Co₆Y (space group #58)
functional: DFT-r2SCAN
net magnetization: 1.44 μB/atom

cubic ClKO₄ (space group #216)
functional: DFT-r2SCAN
net magnetization: 0.00 μB/atom

Ni₂TiZn (space group #225)
functional: DFT-r2SCAN
net magnetization: 0.00 μB/atom

Cs2HgTe4 (space group I-42d)
functional: r²SCAN+rVV10
net magnetization: 0.00 μB/atom

LiYSi (space group P63/mmc)
functional: DFT-r2SCAN
net magnetization: 0.00 μB/atom

CCl₂Li₆ (space group #71)
functional: DFT-r2SCAN
net magnetization: 0.00 μB/atom

ZnSeO3 (space group Pnma)
functional: DFT-PBE
net magnetization: 0.00 μB/atom

As (space group #59)
functional: DFT-r2SCAN
net magnetization: 0.00 μB/atom

BaBe(OH)4 (space group I4cm)
functional: r²SCAN+rVV10
net magnetization: 0.00 μB/atom

Ba₂HgTe₃ (space group #63)
functional: r²SCAN+rVV10
net magnetization: 0.00 μB/atom

Cr₂H₁₃Li₅ (space group #12)
functional: DFT-r2SCAN
net magnetization: 0.00 μB/atom

BaO₆Os₂ (space group #225)
functional: DFT-r2SCAN
net magnetization: 0.00 μB/atom

GaNSc₃ (space group #221)
functional: DFT-PBE
net magnetization: 0.00 μB/atom

PdPt₂Sn₃Ti₃ (space group #44)
functional: DFT-r2SCAN
net magnetization: 0.00 μB/atom

hP16-WB3 (space group P63/mmc)
functional: DFT-PBE
net magnetization: 0.00 μB/atom

CrO₆U (space group #40)
functional: r²SCAN+U
net magnetization: 0.00 μB/atom